Calculated properties

Compound	Space group	Case	Method	Remark	Equilibrium activation energy for diffusion by the Nb vacancy mechanism, relative to its most stable site (Nb-rich limit) [eV]	Q (V_Nb mechanism, equilibrium, N-rich, from the most stable site) [eV]
N3 Nb4	I4/mmm	Cu solute, rich limits from the elemental reference phases or the onset of spontaneous vacancy formation, neglecting secondary compound phases	PBEsol on r2SCAN geometries	the same calculation in r2SCAN missed its lab check	5.42	3.38
N1 Nb2	P3̄1m	Al solute, rich limits from the elemental reference phases or the onset of spontaneous vacancy formation, neglecting secondary compound phases	optB86b-vdW on r2SCAN geometries	the same calculation in r2SCAN missed its lab check	5.98	4.40